Compound; System; Method; Remark; Result
vacuum-separated Hf₀.₅Zr₀.₅O₂ (001) slab containing 6 cation planes and constructed from the non-centrosymmetric orthorhombic structure (space group Pca2_1); c as polar axis, alternating Hf and Zr planes, 1×2 cell, positive face terminated by 2 OH⁻ and negative face by 2 H⁺, 2 Ga for Hf with 1 O vacancy per cell of 53 Å², dopants in the outermost cation layer on the positive side; LDA on r2SCAN+rVV10 geometries; not checked against measurements; ΔE_sol per Ga, β-Ga₂O₃ → m-HfO₂ 0.177 eV per Ga
substrate-free ultrathin film of anatase-type TiO₂ (parent space group I41/amd, (101) orientation, 6 cation layers); 2×1 cell with bare faces: 2 Ga substituted for Ti, 1 V_O, 39 Å² cell, dopant layer = 2nd cation layer from the surface; one-shot HSE06 on r2SCAN+rVV10 orbitals and geometries; not checked against measurements; solution energy (taking up β-Ga2O3 and giving off rutile TiO2) 0.864 eV per Ga